DFT results

Mo2C (Pnnm); r2SCAN; axial strain εa (%) at a volume strain of 1%: 0.31; percent change in lattice parameter b per 1% change in volume: 0.34; Δc/c (%) per 1% ΔV/V: 0.35
hexagonal zirconium gallium carbide (Zr3GaC2) (P63/mmc, No. 194); r2SCAN; axial strain εa (%) at a volume strain of 1%: 0.30; Δc/c (%) per 1% ΔV/V: 0.40
orthorhombic yttrium(III) fluoride; r2SCAN; axial strain εa (%) at a volume strain of 1%: 0.02; percent change in lattice parameter b per 1% change in volume: 0.30; Δc/c (%) per 1% ΔV/V: 0.67
tetragonal cuprous azide (I41/amd, No. 141); r2SCAN+rVV10; axial strain εa (%) at a volume strain of 1%: 0.55; Δc/c (%) per 1% ΔV/V: -0.09
hexagonal La5AgPb3 intermetallic (P63/mcm, No. 193); r2SCAN; axial strain εa (%) at a volume strain of 1%: 0.25; Δc/c (%) per 1% ΔV/V: 0.51
trigonal As2 Ge2 Se5 (P-3m1, No. 164); r2SCAN+rVV10; axial strain εa (%) at a volume strain of 1%: 0.17; Δc/c (%) per 1% ΔV/V: 0.66
alpha-Sr2GeN2; r2SCAN; axial strain εa (%) at a volume strain of 1%: 0.30; Δc/c (%) per 1% ΔV/V: 0.39
MnAlSiO5 (Pnnm); r2SCAN+U; axial strain εa (%) at a volume strain of 1%: 0.48; percent change in lattice parameter b per 1% change in volume: 0.33; Δc/c (%) per 1% ΔV/V: 0.18
TiMn2 Laves phase; r2SCAN; axial strain εa (%) at a volume strain of 1%: 0.35; Δc/c (%) per 1% ΔV/V: 0.31
orthorhombic calcium zinc cobalt fluoride (CaZnCo2F8) (Cmmm, No. 65); r2SCAN+U; axial strain εa (%) at a volume strain of 1%: 0.37; percent change in lattice parameter b per 1% change in volume: 0.44; Δc/c (%) per 1% ΔV/V: 0.19
monoclinic S1 Se2 Sr6 Te3 (C2/m, No. 12); r2SCAN+rVV10; axial strain εa (%) at a volume strain of 1%: 0.34; percent change in lattice parameter b per 1% change in volume: 0.33; Δc/c (%) per 1% ΔV/V: 0.33
monoclinic strontium chromium fluoride (SrCrF6) (C2/m, No. 12); r2SCAN+U; axial strain εa (%) at a volume strain of 1%: 0.28; percent change in lattice parameter b per 1% change in volume: 0.42; Δc/c (%) per 1% ΔV/V: 0.29